Simulation summary

crystal, system, functional, remark, binding energy (positive if bound) relative to interstitial F 4.7 Å into the amorphous Si3N4 (Fermi level at the VBM of GaN) [eV], binding energy (positive if bound) relative to interstitial F 4.7 Å into the amorphous Si3N4 (Fermi level at mid-gap of GaN) [eV], binding energy (positive if bound) relative to interstitial F 4.7 Å into the amorphous Si3N4 (Fermi level at the CBM of GaN) [eV]
an N vacancy with added F near the interface of Si3N4 on the polar faces of GaN, "1.2 Å into the amorphous Si3N4 from interface 1, the Ga face, (0001), of GaN against Si3N4", r2SCAN, one site in one model; not checked against measurements, 4.14, 2.27, 0.93